Computed values

* amorphous Al2O3 with 7.2 OH per nm², band of the Al-O stretch of OH bonded to Al (mixed with the motion of the slab's own bonds; bend of OH bonded to Al; the lower in wavenumber of 2 such; one mode per cell) at the reacting site before the step O-H* + HfCl4 → O-HfCl3* + HCl, 1.1 nm² cell: PBEsol (remark: such values missed their lab check in r2SCAN+rVV10; one small patch, and a learned potential made the glass; other bonds also changed, which the equation doesn't show; less sure, as it couples to atoms that were held) harmonic wavenumber 771 1/cm
* amorphous gallium-zinc oxide (2:1 Ga:Zn), Ga atom (bonded to 4 O; 2.97 Å from the defect) at interstitial H (charge -1; as H on metal; nearest metals Ga at 1.5 Å, Ga at 2.5 Å, Ga at 2.8 Å, Ga at 3.0 Å and Ga at 3.1 Å): HSE06 on r2SCAN geometries (remark: such values missed their lab check; a learned potential made the glass; usually not the lowest form at this charge) ⁷¹Ga quadrupole coupling C_Q (eQV_zz/h) -21.0 MHz
* a 4-atom Zn cluster on bare GaN(10-10), unreacted with the surface: HSE06+D3(BJ)//r2SCAN+rVV10 (remark: the same calculation in r2SCAN+rVV10 missed its lab check) E(heaped or upright) − E(flat-lying) 0.93 eV
* amorphous oxide with a metal composition of In:Ga:Zn = 2:1:3, O atom (bonded to 1 In and 3 Zn; to 1 In and 2 Zn without the defect; 3.00 Å from the defect) at an O vacancy holding two H (charge 0; as two H on metals; the missing O was bonded to 1 Ga and 3 Zn; nearest metals Zn at 1.9 Å, Zn at 2.0 Å, Zn at 2.5 Å, Ga at 3.2 Å and Zn at 3.3 Å): r2SCAN (remark: such values missed their lab check; a learned potential made the glass) ¹⁷O quadrupole coupling constant (C_Q) 4.03 MHz, asymmetry parameter of the nuclear quadrupole interaction 0.83
* lutetium-doped ZrO2 in the polar Pca2_1 phase, Lu on 6.25% of cation sites with compensating V_O on 1.56% of O sites, polar-phase (001) in-plane lattice, ε_∥ = -2%, this phase in its lowest-energy epitaxial orientation, single quasirandom Zr30Lu2O63 supercell: HSE06 on r2SCAN+rVV10 geometries (remark: not checked against measurements) calculated band-gap energy (counting any defect levels) 4.87 eV
* S substituting for Co at the coincidence interface of Si-terminated CoSi2(111) with bcc Ta(110), solute coverage 1 atom per 1.22 nm², 5:8 coincidence cell, 24.7° rotation, Ta strained 0.5% and -1.5%: PBEsol (remark: not checked against measurements; an idealized interface, with no sites tried inside the Ta; the solute relaxes over 1 Å off that site) impurity segregation energy at the most favourable site with respect to a substitutional lattice site in bulk CoSi2 (negative = exothermic) -0.35 eV
* amorphous In-Ga-Zn oxide (In:Ga:Zn = 1:3:6), In atom (bonded to 5 O; 2.45 Å from the defect) at an O vacancy (charge +2; the missing O was bonded to 1 In and 3 Zn; nearest metals Zn at 2.0 Å, Zn at 2.0 Å, In at 2.4 Å, Zn at 2.5 Å and Zn at 2.9 Å): LAK on r2SCAN geometries (remark: such values missed their lab check, which had only other elements; a learned potential made the glass) quadrupole coupling constant C_Q of ¹¹⁵In -186 MHz
* chlorinated m-HfO2(-111) with 9.2 Cl/nm², reaction Hf* + Cl* + CF3COOH(g) → Hf(CF3COO)* + HCl(g) at a top Hf atom (originally bonded to 4 O and 3 Cl), surface unit cell of 1.31 nm²: RPBE//r2SCAN+rVV10 (remark: not checked against measurements; includes the strain of a crowded layer; may include a rearrangement of the surface) reaction energy of the ligand's uptake -1.94 eV